DFT results

| Compound | Symmetry | Functional | Magnetic moment [Bohr magnetons per atom] |
|---|---|---|---|
| CrMnSi₂ | #4 | LDA | 0.5 |